Q: What does r²SCAN give for LaPd2Sb2 in P4/nmm, No. 129?
A: The unscreened free-electron (Drude) plasma energy is 3.89 eV, the lowest of the three principal unscreened plasma energies is 3.20 eV, the lowest bulk plasmon energy is 11.82 eV, the αs (opaque sample) is 45 %, the T_vis of a 10 nm film is 28 % and the spectral extent of optical hyperbolicity is 0.00 eV.

Task: estimate the r²SCAN result for Ca3Cu4Si4 in Immm, No. 71.
Answer: unscreened free-electron (Drude) plasma energy 3.95 eV, lowest of the three principal unscreened plasma energies 3.58 eV, lowest bulk plasmon energy 14.84 eV, αs (opaque sample) 50 %, T_vis of a 10 nm film 38 % and spectral extent of optical hyperbolicity 0.00 eV

Task: estimate the r2SCAN+rVV10 result for K3Pd3As2 in R-3m, No. 166.
Answer: unscreened free-electron (Drude) plasma energy 2.17 eV, αs (opaque sample) 62 %, T_vis of a 10 nm film 74 %, spectral extent of optical hyperbolicity 0.00 eV and mean imaginary part of the interband dielectric function from 800 to 2500 nm 15

Task: estimate the r²SCAN result for ZrPd4Sn in Cmmm, No. 65.
Answer: unscreened free-electron (Drude) plasma energy 4.88 eV, lowest of the three principal unscreened plasma energies 3.97 eV, lowest bulk plasmon energy 12.37 eV, αs (opaque sample) 47 %, T_vis of a 10 nm film 26 % and spectral extent of optical hyperbolicity 0.00 eV

Task: estimate the r²SCAN result for V4Cr3Rh in P4/mmm, No. 123.
Answer: unscreened free-electron (Drude) plasma energy 3.96 eV, lowest bulk plasmon energy 10.28 eV, αs (opaque sample) 39 %, T_vis of a 10 nm film 14 %, spectral extent of optical hyperbolicity 0.00 eV and mean imaginary part of the interband dielectric function from 800 to 2500 nm 43

Q: What does r²SCAN give for HfZrNiSi2 in C2/m?
A: The unscreened free-electron (Drude) plasma energy is 2.89 eV, the lowest of the three principal unscreened plasma energies is 2.60 eV, the lowest bulk plasmon energy is 18.58 eV, the αs (opaque sample) is 49 %, the T_vis of a 10 nm film is 25 % and the spectral extent of optical hyperbolicity is 0.00 eV.

Task: estimate the r²SCAN result for Mo3NiPtN in P213, No. 198.
Answer: unscreened free-electron (Drude) plasma energy 1.40 eV, αs (opaque sample) 35 %, T_vis of a 10 nm film 10 % and mean imaginary part of the interband dielectric function from 800 to 2500 nm 64

Q: What does r²SCAN give for Pd3Zn in P63/mmc?
A: The unscreened free-electron (Drude) plasma energy is 4.93 eV, the lowest of the three principal unscreened plasma energies is 4.27 eV, the localised surface plasmon Q factor (−ε1/ε2) for 633 nm light is 0.39, the αs (opaque sample) is 35 %, the T_vis of a 10 nm film is 27 % and the spectral extent of optical hyperbolicity is 0.00 eV.

Q: What does r²SCAN give for Sc2PtSe in Cmcm, No. 63?
A: The unscreened free-electron (Drude) plasma energy is 3.56 eV, the lowest of the three principal unscreened plasma energies is 1.56 eV, the lowest bulk plasmon energy is 15.36 eV, the αs (opaque sample) is 55 %, the T_vis of a 10 nm film is 39 % and the spectral extent of optical hyperbolicity is 0.00 eV.

Task: estimate the r²SCAN result for LaIr2B2 in Fddd, No. 70.
Answer: unscreened free-electron (Drude) plasma energy 3.69 eV, lowest of the three principal unscreened plasma energies 2.93 eV, lowest bulk plasmon energy 12.60 eV, αs (opaque sample) 54 %, T_vis of a 10 nm film 35 % and spectral extent of optical hyperbolicity 0.00 eV

Task: estimate the r²SCAN result for YMg2Sn2 in Cmcm, No. 63.
Answer: unscreened free-electron (Drude) plasma energy 4.38 eV, lowest of the three principal unscreened plasma energies 3.48 eV, lowest bulk plasmon energy 13.33 eV, localised surface plasmon Q factor (−ε1/ε2) for 633 nm light 0.13, αs (opaque sample) 35 % and T_vis of a 10 nm film 18 %

Q: What does r2SCAN+rVV10 give for La2CoGaBi in P4/mmm?
A: The unscreened free-electron (Drude) plasma energy is 3.71 eV, the lowest of the three principal unscreened plasma energies is 3.42 eV, the lowest bulk plasmon energy is 13.12 eV, the αs (opaque sample) is 49 %, the T_vis of a 10 nm film is 24 % and the spectral extent of optical hyperbolicity is 0.00 eV.

Task: estimate the r²SCAN result for Ca2Cu2Sn3 in Cmcm, No. 63.
Answer: unscreened free-electron (Drude) plasma energy 3.80 eV, lowest of the three principal unscreened plasma energies 2.63 eV, lowest bulk plasmon energy 13.16 eV, αs (opaque sample) 48 %, T_vis of a 10 nm film 22 % and spectral extent of optical hyperbolicity 0.00 eV

Q: What does r²SCAN give for ScTiFe2 in P4/mmm, No. 123?
A: The unscreened free-electron (Drude) plasma energy is 4.98 eV, the lowest of the three principal unscreened plasma energies is 4.53 eV, the lowest bulk plasmon energy is 14.40 eV, the αs (opaque sample) is 44 %, the T_vis of a 10 nm film is 28 % and the spectral extent of optical hyperbolicity is 0.00 eV.

Task: estimate the r²SCAN result for Rh2HfAl in Fm-3m, No. 225.
Answer: unscreened free-electron (Drude) plasma energy 4.67 eV, lowest bulk plasmon energy 16.10 eV, αs (opaque sample) 53 %, T_vis of a 10 nm film 38 % and mean imaginary part of the interband dielectric function from 800 to 2500 nm 13

Task: estimate the r²SCAN result for Ca4IrAg in C2/c.
Answer: unscreened free-electron (Drude) plasma energy 2.89 eV, lowest of the three principal unscreened plasma energies 2.59 eV, lowest bulk plasmon energy 8.96 eV, localised surface plasmon Q factor (−ε1/ε2) for 633 nm light 0.62, αs (opaque sample) 39 % and T_vis of a 10 nm film 44 %

Q: What does r²SCAN give for LaCu2GeP in P4/nmm, No. 129?
A: The unscreened free-electron (Drude) plasma energy is 3.25 eV, the lowest of the three principal unscreened plasma energies is 1.09 eV, the lowest bulk plasmon energy is 14.93 eV, the αs (opaque sample) is 47 %, the T_vis of a 10 nm film is 23 % and the spectral extent of optical hyperbolicity is 0.31 eV.

Task: estimate the r²SCAN result for La2AgAu2 in P4/mbm, No. 127.
Answer: unscreened free-electron (Drude) plasma energy 3.91 eV, lowest of the three principal unscreened plasma energies 3.69 eV, lowest bulk plasmon energy 11.19 eV, localised surface plasmon Q factor (−ε1/ε2) for 633 nm light 0.71, αs (opaque sample) 38 % and T_vis of a 10 nm film 45 %

Q: What does r²SCAN give for SrNbO3 in Cmcm?
A: The unscreened free-electron (Drude) plasma energy is 3.64 eV, the lowest of the three principal unscreened plasma energies is 0.81 eV, the lowest bulk plasmon energy is 2.48 eV, the onset of interband transitions is 3.95 eV, the optical transparency window width ΔE above the plasmon is 1.47 eV and the αs (opaque sample) is 56 %.

Task: estimate the r²SCAN result for Sc3Pt4In4 in Immm, No. 71.
Answer: unscreened free-electron (Drude) plasma energy 3.77 eV, lowest of the three principal unscreened plasma energies 2.75 eV, lowest bulk plasmon energy 11.64 eV, localised surface plasmon Q factor (−ε1/ε2) for 633 nm light 0.38, αs (opaque sample) 38 % and T_vis of a 10 nm film 27 %

Task: estimate the r²SCAN result for NiPt2Au in P4/mmm, No. 123.
Answer: unscreened free-electron (Drude) plasma energy 6.70 eV, lowest of the three principal unscreened plasma energies 6.18 eV, lowest bulk plasmon energy 23.72 eV, localised surface plasmon Q factor (−ε1/ε2) for 633 nm light 0.64, αs (opaque sample) 28 % and T_vis of a 10 nm film 22 %

Q: What does r²SCAN give for LuNbB4 in P6/mmm?
A: The unscreened free-electron (Drude) plasma energy is 4.50 eV, the lowest of the three principal unscreened plasma energies is 3.55 eV, the lowest bulk plasmon energy is 21.35 eV, the αs (opaque sample) is 45 %, the T_vis of a 10 nm film is 22 % and the spectral extent of optical hyperbolicity is 0.00 eV.

Task: estimate the r²SCAN result for ScNiSn2 in Cmcm, No. 63.
Answer: unscreened free-electron (Drude) plasma energy 3.70 eV, lowest of the three principal unscreened plasma energies 2.90 eV, lowest bulk plasmon energy 14.55 eV, αs (opaque sample) 46 %, T_vis of a 10 nm film 22 % and spectral extent of optical hyperbolicity 0.00 eV

Q: What does r²SCAN give for CoRh2 in P-3m1?
A: The unscreened free-electron (Drude) plasma energy is 6.65 eV, the lowest of the three principal unscreened plasma energies is 3.92 eV, the lowest bulk plasmon energy is 9.40 eV, the localised surface plasmon Q factor (−ε1/ε2) for 633 nm light is 0.96, the αs (opaque sample) is 20 % and the T_vis of a 10 nm film is 13 %.